First-principles data

cubic ordered Al₀.₇₅Ga₀.₂₅P (space group #215) was studied in DFT-PBE, where its mixing energy relative to AlP and GaP in the F4̄3m structure equals 2.218 meV atom⁻¹. cubic ordered Al₀.₂₅Ga₀.₇₅P (space group #215) was studied in GFN1-xTB (tight binding), where its mixing energy relative to AlP and GaP in the F4̄3m structure equals -34.42 meV atom⁻¹.